Calculated properties

Task: estimate the r²SCAN result for Ru(Al) (next to 6 Al and 6 Co) in Co2Al5 (P63/mmc) (1 of 20 replaced).
Answer: lattice constant a 7.568 Å, lattice constant c 7.646 Å, mean distance from the doped site to its 12 nearest neighbours 2.554 Å and change in volume per atom 0.495 %

Task: estimate the r²SCAN result for Li substituting for Cu (next to 10 Cu and 2 In) in Cu7In (Fm-3m) (1 in 28).
Answer: lattice constant a 7.412 Å, mean distance from the doped site to its 12 nearest neighbours 2.638 Å and change in volume per atom 0.271 %

Task: estimate the r²SCAN result for As(S) in Al2CS (I-42d) (1 of 10 replaced).
Answer: lattice constant a 5.047 Å, lattice constant c 9.653 Å, mean distance from the doped site to its 4 nearest neighbours 2.443 Å and change in volume per atom 1.003 %

Task: estimate the PBEsol result for MnIr3 (Pm-3m).
Answer: lattice constant a 3.773 Å

Q: What does r²SCAN give for Nb2RhCo (P4/mmm)?
A: The lattice constant a is 2.810 Å, the lattice constant c is 7.468 Å, the density is 9.792 g/cm³, the mean distance to the nearest neighbour is 2.694 Å and the shortest distance between two atoms is 2.661 Å.

Task: estimate the r²SCAN result for Li substituting for Pb (site 3 of 4) in Pb8S6SeTe (P2/m) (1 in 16).
Answer: lattice constant a 7.368 Å, lattice constant b 4.240 Å, lattice constant c 14.18 Å, mean distance from the doped site to its 6 nearest neighbours 2.910 Å and change in volume per atom -2.362 %

Q: What does PBEsol give for Eu(Sr) in SrCu4Sn2 (I4/mcm) (1 of 4 replaced)?
A: The lattice constant a is 8.048 Å, the lattice constant c is 7.757 Å, the mean distance from the doped site to its 18 nearest neighbours is 3.441 Å and the change in volume per atom is -0.611 %.

Task: estimate the r²SCAN result for Ba2Mg2Sb3 (P-1).
Answer: lattice constant a 4.838 Å, lattice constant b 9.453 Å and lattice constant c 11.27 Å

Task: estimate the r²SCAN result for Bi(Cu) (site 1 of 3) in Cu2C3S3 (P-1) (25% Bi-doped).
Answer: lattice constant a 3.771 Å, lattice constant b 9.506 Å, lattice constant c 8.463 Å, mean distance from the doped site to its 4 nearest neighbours 2.816 Å and change in volume per atom 4.899 %

Task: estimate the PBEsol result for RhCo2 (P4/nmm).
Answer: lattice constant a 2.586 Å, lattice constant c 10.37 Å, density 10.57 g/cm³, mean distance to the nearest neighbour 2.475 Å and shortest distance between two atoms 2.426 Å

Task: estimate the r²SCAN result for Sc2MnGaC (C2/m).
Answer: lattice constant a 6.407 Å, lattice constant b 6.403 Å, lattice constant c 3.683 Å, density 4.981 g/cm³, mean distance to the nearest neighbour 2.226 Å and mean distance from Ga to its 12 nearest neighbours 3.013 Å

Task: estimate the PBEsol result for Ni(Pt) (6-fold site) in PuPt5 (F-43m) (1 of 20 replaced) (remark: not the ground state; doubtful: a label or description may not fit the structure that was computed).
Answer: lattice constant a 7.388 Å

Q: What does r²SCAN give for Sb(P) (4-fold site) in Na3Ca3AlP4 (P63mc) (1 of 16 replaced)?
A: The lattice constant a is 9.191 Å, the lattice constant c is 7.089 Å, the mean distance from the doped site to its nearest neighbour is 2.682 Å and the change in volume per atom is 1.659 %.

Q: What does r²SCAN give for HfTiPd2Ge4 (P4mm)?
A: The lattice constant a is 3.837 Å, the lattice constant c is 8.902 Å, the density is 9.245 g/cm³, the mean distance to the nearest neighbour is 2.662 Å and the mean distance from Ti to its 12 nearest neighbours is 2.854 Å.

Q: What does r²SCAN give for substitutional vanadium on the Ti site in gamma-TiAl (1 of 16 replaced)?
A: The lattice constant a is 2.802 Å, the lattice constant c is 4.058 Å, the mean distance from the doped site to its 12 nearest neighbours is 2.796 Å and the change in volume per atom is -0.802 %.

Task: estimate the r²SCAN result for Fe2Pd8Pt (C2/m).
Answer: lattice constant a 13.85 Å, lattice constant b 3.920 Å, lattice constant c 6.213 Å, density 11.95 g/cm³, mean distance to the nearest neighbour 2.639 Å and β of the conventional cell 107.3 °